Simulation summary

| crystal | symmetry | theory | result |
|---|---|---|---|
| Ca2La3Ge3 | P63/mcm | DFT (r2SCAN) | net spin moment 0.00 μB per atom |
| ScMgB3 | R-3m | r2SCAN+rVV10 | Wulff-averaged surface energy 1.69 J/m2; area fraction of the dominant facet family in the Wulff shape 47 %; flatness of the equilibrium crystal habit 2.41; elongation of the equilibrium morphology 1; Wulff shape sphericity Ψ 0.83; formation energy E_f of 5 nm NPs -0.435 eV/atom |